First-principles data

formula; space group; system; functional; remark; result
3C-carborundum; No. 216; F on the C site, charge state +3, free-carrier scattering neglected, defect concentration 1 × 10²⁰ cm⁻³; r²SCAN + T-matrix and Boltzmann transport; "this method missed its lab check on dopants that give free carriers; the defect's scattering is probably a little low; rough, as a distortion around the defect is nearly unstable"; κ_L (300 K, defect IFC perturbation only) 224 W/mK
corundum-type gallium sesquioxide; -; Sn on the Ga site, q = +1, defect density 1×10²⁰ cm⁻³, without phonon-carrier scattering, orientational average; PBEsol (partly with r²SCAN force constants) + T-matrix and Boltzmann transport; the same calculation in r2SCAN missed its lab check on dopants that give free carriers; lattice thermal conductivity κ_L at 300 K in the mass-only approximation for defect scattering 14.7 W/mK
α-aluminum(III) oxide; No. 167; Be on the Al site, off-centre Be configuration, q = +3, n_def = 1 × 10^20 cm^-3, phonon–electron scattering omitted, directional avg.; HSE06 (partly with r²SCAN force constants) + T-matrix and Boltzmann transport; the same calculation in r2SCAN missed its lab check on dopants that give free carriers; lattice thermal conductivity κ_L at 300 K in the mass-only approximation for defect scattering 36.4 W/mK
m-hafnium(IV) oxide; -; Ti on the Hf site, defect charge q = 0, n_def = 1 × 10^20 cm^-3, orientation-averaged; PBEsol (partly with r²SCAN force constants) + T-matrix and Boltzmann transport; "the same calculation in r2SCAN missed its lab check; the host's anharmonic force constants fit less well than usual"; "lattice thermal conductivity κ_L at 300 K in the mass-only approximation for defect scattering 12.4 W/mK; κ_L (300 K, defect IFC perturbation only) 12.1 W/mK"
rock-salt magnesium monoxide; -; Be on the Mg site, charge q = 0, with off-site relaxation of Be; HSE06 (partly with r²SCAN force constants) + T-matrix and Boltzmann transport; the same calculation in r2SCAN missed its lab check; "κ_ph (T = 300 K, n_def = 1 × 10¹⁷ cm⁻³) 54.8 W/mK; phonon thermal conductivity at 300 K and a defect density of 1 × 10¹⁸ cm⁻³ 54.7 W/mK; phonon thermal conductivity at 300 K and a defect density of 1 × 10¹⁹ cm⁻³ 53.4 W/mK; κ_L at 300 K with 1 × 10²⁰ defects/cm³ 44.5 W/mK; k_L (300 K, defect conc. 1e21 cm⁻³) 25.5 W/mK"